Within rVV10, AlB₂N₂P [#38] is found to have an E_f of -0.51 eV atom⁻¹.
CuSeS [#29] was studied in MS2 (remark: doubtful: it includes the strain energy of another functional's geometry), where its E_f equals -0.04 eV atom⁻¹.